Simulation summary

W$_{2}$ZrS$_{4}$Se$_{2}$ (No. 164) by HSE06 (remark: doubtful: it includes the strain energy of another functional's geometry) => heat of formation -0.75 eV atom⁻¹
SnZrSe$_{2}$S$_{2}$ (No. 81), P = 3 GPa by rSCAN (remark: doubtful) => hole effective mass m$_{h}$* harmonically averaged over directions 1.089 m_e
C$_{16}$H$_{4}$Cl$_{4}$As$_{4}$ (No. 2), P = 1.5 GPa by rVV10 => atomic volume 14.0 Å³ per atom
KTlO (C2/m), -1.2% uniaxial strain along [010] by GW (G₀W₀@HSE06) => theoretical smallest direct gap 3.084 eV